First-principles data

[PBEsol] titanium phosphide in R3m, rhombohedral: DOS within ~0.2 eV of EF = 0.342 states/eV per atom, mean Fermi velocity ⟨vF⟩ = 2.792 10⁵ m/s, direction-averaged Drude plasma frequency = 2.068 eV, intraband plasma frequency ωp (E ∥ ab) = 2.273 eV, orientation-averaged ρλ product = 34.03 10⁻¹⁶ Ω m², product of resistivity and electron mean free path in the ab plane = 28.36 10⁻¹⁶ Ω m²
[r2SCAN] CuNi4AlP in P4/mmm, tetragonal, at the lattice parameters of PdNi4AlP: DOS within ~0.2 eV of EF = 0.425 states/eV per atom
[LDA] Y2PtTe in R3m: DOS within ~0.2 eV of EF = 0.344 states/eV per atom, mean Fermi velocity ⟨vF⟩ = 3.148 10⁵ m/s
[vdW-DF3-opt2] ordered WSi0.5Ge1.5 in C2, monoclinic, at the lattice parameters of Ti2SiGe3: DOS within ~0.2 eV of EF = 0.394 states/eV per atom
[BEEF-vdW] V4CN3 in P2/m, monoclinic, at the lattice parameters of Nb4CN3: DOS within ~0.2 eV of EF = 0.785 states/eV per atom
[PBEsol] Zr2AlSiGe in Imm2, orthorhombic: DOS within ~0.2 eV of EF = 0.415 states/eV per atom, GH = 78.88 GPa, E_VRH = 197.7 GPa, Poisson's ratio from the Hill-averaged bulk and shear moduli = 0.253, longitudinal acoustic velocity (polycrystalline average) = 6.339 km s⁻¹, polycrystalline transverse sound velocity = 3.644 km s⁻¹
[HSE06] zinc silicon arsenide in R3m, rhombohedral, ε_biax = +2% in the (11-20) plane: DOS within ~0.2 eV of EF = 0.054 states/eV per atom, E_strain = 6.971 meV/atom, average in-plane stress (tensile positive) = 2.456 GPa
[HSE06] CrB-type niobium monoboride, ε_biax = +4.5% in the (010) plane: DOS within ~0.2 eV of EF = 0.203 states/eV per atom, mean Fermi velocity ⟨vF⟩ = 5.697 10⁵ m/s, E_strain = 86.05 meV/atom, average in-plane stress (tensile positive) = 25.08 GPa
[r2SCAN] Mo3Si4 in I4/mmm, tetragonal: DOS within ~0.2 eV of EF = 0.243 states/eV per atom
[HSE12s] IrAl7 in Pmmm, orthorhombic: DOS within ~0.2 eV of EF = 0.264 states/eV per atom
[optB88-vdW] TiCoGe in P-62m, -2.4% uniaxial strain along [11-20]: DOS within ~0.2 eV of EF = 0.838 states/eV per atom, spin polarization near the Fermi level = 5.44 %, largest on-site spin moment = 0.118 μB
[WC] Pb5C3Ge2 in I-4m2, tetragonal (remark: doubtful): DOS within ~0.2 eV of EF = 0.155 states/eV per atom